* triclinic YPSe3S [No. 2]: r2SCAN+rVV10 mean Bader charge on yttrium atoms 1.98 e, mean Bader charge on phosphorus atoms 0.85 e, mean Bader charge on selenium atoms -0.65 e, mean Bader charge on sulfur atoms -0.87 e
* tetragonal Sc2MgAu3 [No. 123]: DFT (r2SCAN) mean Bader charge on scandium atoms 1.67 e, mean Bader charge on magnesium atoms 1.59 e, mean Bader charge on gold atoms -1.64 e
* orthorhombic KLiO [No. 62]: DFT (r2SCAN) mean Bader charge on potassium atoms 0.78 e, mean Bader charge on lithium atoms 0.86 e, mean Bader charge on oxygen atoms -1.64 e
* monoclinic PdAg6Au5 [No. 12]: DFT (r2SCAN) mean Bader charge on palladium atoms -0.06 e, mean Bader charge on silver atoms 0.16 e, mean Bader charge on gold atoms -0.18 e
* RaCaOsO6 [P312]: DFT (r2SCAN) mean Bader charge on radium atoms 1.75 e, mean Bader charge on calcium atoms 1.60 e, mean Bader charge on osmium atoms 2.99 e, mean Bader charge on oxygen atoms -1.06 e
* monoclinic YGa3Al2 [No. 15]: DFT (r2SCAN) mean Bader charge on yttrium atoms 1.59 e, mean Bader charge on gallium atoms -0.64 e, mean Bader charge on aluminum atoms 0.17 e
* tetragonal ScMnCu4Zn2 [No. 123]: DFT (r2SCAN) mean Bader charge on scandium atoms 1.54 e, mean Bader charge on manganese atoms 0.68 e, mean Bader charge on copper atoms -0.52 e, mean Bader charge on zinc atoms -0.07 e
* hexagonal Er3Co11B4 [No. 191]: DFT (r2SCAN) mean Bader charge on erbium atoms 1.56 e, mean Bader charge on cobalt atoms -0.25 e, mean Bader charge on boron atoms -0.49 e
* orthorhombic (H3O)SO3Cl [No. 62]: r2SCAN+rVV10 mean Bader charge on hydrogen atoms 0.69 e, mean Bader charge on sulfur atoms 3.59 e, mean Bader charge on chlorine atoms -0.28 e, mean Bader charge on oxygen atoms -1.34 e
* hexagonal In11Sn [No. 191]: DFT (r2SCAN) mean Bader charge on indium atoms 0.01 e, mean Bader charge on tin atoms -0.10 e
* tetragonal Ca2Pt4InSb3 [No. 115]: DFT (r2SCAN) mean Bader charge on calcium atoms 1.47 e, mean Bader charge on platinum atoms -1.14 e, mean Bader charge on indium atoms 0.63 e, mean Bader charge on antimony atoms 0.33 e
* orthorhombic KPb2IrO6 [No. 58]: DFT (r2SCAN) mean Bader charge on potassium atoms 0.85 e, mean Bader charge on lead atoms 1.62 e, mean Bader charge on iridium atoms 2.17 e, mean Bader charge on oxygen atoms -1.04 e